Simulation summary

Q: What does harmonic transition-state theory on rev-vdW-DF2 give for the reaction Ru(cod)(CO)3* → Ru(CO)3* + cod* on Ru(0001) precovered with 1.3 cod per nm² (1.59 nm² cell, cod: 1,5-cyclooctadiene) (remark: this method missed its lab check on clean surfaces' barriers; only an estimate, as no saddle converged; may be too fast, as any rise to the separated fragments isn't counted)?
A: The log10 of the reaction probability per collision from the gas (300 °C, if the layer doesn't block it) is 0.0.

Q: What does harmonic transition-state theory on rev-vdW-DF2 give for Mo–(CH3)3CN bond scission in surface-bound Mo((CH3)3CN)2Cl2, yielding Mo((CH3)3CN)Cl2* and (CH3)3CN*, on a (110) molybdenum surface with 14.3 coadsorbed Zn atoms per nm² (in-plane cell area 1.75 nm²) (remark: this method missed its lab check on clean surfaces' barriers; the barrier may be far too high, as the top wasn't joined to the reactant; no saddle, as the path falls straight to the products; may be too fast, as any rise to the separated fragments isn't counted)?
A: The log10 of the reaction probability per collision from the gas (300 °C) is -5.1.

Q: What does harmonic transition-state theory on RPBE//rev-vdW-DF2 give for the reaction Rh(C2H4)2(Cp)* → Rh(C2H4)2* + (Cp)* on Rh(111) precovered with 10.2 O per nm² (1.57 nm² cell) (remark: the barrier may be too high, as the path starts above the reactants' lowest state; DFT didn't follow the whole path; may be too fast, as any rise to the separated fragments isn't counted)?
A: The log10 of the reaction probability per collision from the gas (300 °C, if the layer doesn't block it) is -23.3.